| crystal | space group | functional | permittivity at 633 nm (ε1) | permittivity at 633 nm (ε2) |
|---|---|---|---|---|
| ScHfSi4 | Amm2 | r2SCAN meta-GGA | 5.1 | 25 |
| Ni2TaSn | P63/mmc | r2SCAN meta-GGA | 17 | 17 |
| Pt3Zn3Ga | R-3m | r2SCAN meta-GGA | -12 | 11 |
| La2Zn6In | P-3m1 | r2SCAN meta-GGA | -8.3 | 21 |